compound  system  functional  remark  result
the C40 VSi2(0001) / 7 F atoms per nm² / C40 VSi2(0001) junction  listed from the bottom up, close-packed rows parallel  LDA + Landauer transport  the same calculation in r2SCAN missed its lab check on sharp joins of pure metals; an idealized interface; its magnetic state is unsure; a lower structure may exist  specific resistance (resistance × area) 4.44 fΩ m²; average electron reflection coefficient 66.1 %; Landauer G/A 0.1490 ×10¹⁵ S/m²
Σ3 (111)[1-10] symmetric tilt grain boundary in fluorite NiSi2  -  r2SCAN + Landauer transport  this method missed its lab check on pure metals' clean boundaries  specific resistance (resistance × area) 4.64 fΩ m²; average electron reflection coefficient 72.7 %; Landauer G/A 0.1566 ×10¹⁵ S/m²
C54 TiSi2(001) / fcc Rh(111) junction  listed from the bottom up, matched at 1:3 surface cells, strained by up to 1.3%, close-packed rows parallel, with a the shortest axis and c the longest  PBEsol + Landauer transport  the same calculation in r2SCAN missed its lab check on sharp joins of pure metals; an idealized interface  specific resistance (resistance × area) 1.34 fΩ m²; average electron reflection probability R from the lower TiSi$_2$ side 26.3 %; electron reflection coefficient R (mean), top Rh side incidence 81.5 %; Landauer G/A 0.4020 ×10¹⁵ S/m²
Σ17 (223)[1-10] symmetric tilt grain boundary in CsCl-type RuAl  -  LAK + Landauer transport  the same calculation in r2SCAN missed its lab check on pure metals' clean boundaries  specific resistance (resistance × area) 0.941 fΩ m²; average electron reflection coefficient 56.5 %; Landauer G/A 0.6003 ×10¹⁵ S/m²